First-principles data

compound, symmetry, system, method, remark, result
"adsorbed CH2F2 on the hydroxylated (-111) surface of monoclinic ZrO2, with 4.5 bridging OH groups per nm²", -, "adsorbed as the whole molecule, 0.75 per square nanometre", r²SCAN+rVV10, not checked against measurements, "adsorption energy, defined as E(adsorbate/surface) − E(surface) − E(free adsorbate) -0.67 eV"
amorphous InGaZnO4 with a low mass density of 5.24 g cm⁻³, -, "O atom (bonded to 1 In, 1 Ga and 1 Zn; 3.12 Å from the defect) at interstitial H (charge -1; as H on metal; nearest metals Ga at 1.6 Å, Ga at 2.5 Å, In at 2.7 Å, Ga at 3.2 Å and Ga at 3.8 Å)", HSE06 on r²SCAN geometries, such values missed their lab check; a learned potential made the glass; usually not the lowest form at this charge, NQCC C_Q for ¹⁷O 4.67 MHz
"S-substituted InP (F-43m, 3.12% S occupancy on the P site, 6.1×10²⁰ cm⁻³)", -, "without spin-orbit coupling, r2SCAN+rVV10 cell size and shape kept as before doping, periodically spaced neutral dopants", HSE06 on r²SCAN geometries, not checked against measurements, rigid-band EF − E_CBM of the pure host at equal electron concentration 0.979 eV; N(EF) of the undoped host with rigid bands filled to the same electron concentration 3.7e+21 per eV per cm³
"RuO4/C54-TiSi2(001), clean surface", -, "coverage 0.64 per nm², reacted: split into RuO3 (on Si and Ti) and O (on Si and Ti), 1 Ru-O bond opened", optB88-vdW, "not checked against measurements; the thin slab distorts; the surface is metastable, as it has a lower form; other products may be lower", "ΔE_ads, reactive, from the gas phase (exothermic < 0) -10.62 eV"
"monoclinic HfO2, space group P21/c, doped with calcium (3.12% of cation sites) and containing 1.56% compensating oxygen vacancies", -, "lattice-matched to the polar phase's (001) plane under -3% biaxial strain, own minimum-energy orientation, cation disorder from a single Hf31CaO63 SQS", DFT (r2SCAN), not checked against measurements, "pseudocubic lattice parameter, shortest axis 4.883 Å; intermediate pseudocubic lattice parameter 5.093 Å; longest pseudocubic axis 5.419 Å"
SiHI adsorbed on Ni/Si-terminated NiSi(111), -, -, rev-vdW-DF2, -, nearest-neighbour distance from adsorbate Si to surface Si 2.36 Å; intra-adsorbate Si–H bond length 1.50 Å; intra-adsorbate Si–I bond length 2.50 Å
OH-terminated amorphous SiO2 (4.1 OH nm⁻²), -, "reaction C6H15OSi* + H* → C6H16OSi at a full inhibitor layer of (tert-butyl)(dimethylamino)dimethylsilane (bound by SiMe2(tBu)(NMe2) + H* → SiC6H15* + C2H7N; 2.1 per nm²), surface cell area 1.45 nm²", r²SCAN+rVV10, one patch of a glass that a learned potential made; the slab has a lower form, Bader partial charge on the reacting Si atom in the transition-state structure 3.34 e; Bader partial charge on the reacting H atom in the transition-state structure 0.66 e
α-aluminum oxide, R-3c, "aluminum vacancy (V_Al), charge +3, spin 2, about C1 symmetry, nucleus: O with 1 O at 1.49 Å and 2 Al at 2.08 to 2.15 Å, 2.67 Å from the atom with the most spin", hybrid DFT (HSE06), "a lower, rearranged state exists; the state is in doubt; the ground state is unsure", isotropic part of the ¹⁷O hyperfine tensor -5.04 MHz; anisotropic ¹⁷O hyperfine coupling constant b (A∥ = a + 2b) 1.75 MHz; CQ(¹⁷O) -20.7 MHz; ηQ 0.21; site spin magnetisation (Voronoi-cell integration) 0.074 electrons; atomic s spin population ρs (PAW sphere) 0.003 electrons